Simulation summary

Y4AgGa (P4/mmm) | DFT-r2SCAN | density: 5.472 g/cm³ | mean distance to the nearest neighbour: 3.111 Å | lattice constant a: 3.546 Å | lattice constant c: 12.87 Å | mean distance from the Ga site to its 12 nearest neighbours: 3.244 Å
LiZrPtGa (F-43m), ε_biax = +1.5% in the (001) plane | DFT-r2SCAN | density: 9.487 g/cm³ | mean distance to the nearest neighbour: 2.743 Å | shortest distance from Zr to its first shell of neighbours: 2.743 Å | longest distance from Zr to its first shell of neighbours: 2.743 Å | strain normal to the (001) plane: -1.702 %